Calculated properties

Task: estimate the r2SCAN+SOC result for NiAs-type AlAs (space group P63/mmc) (remark: doubtful).
Answer: DOS near EF (about ±0.4 eV) 0.178 states/eV per atom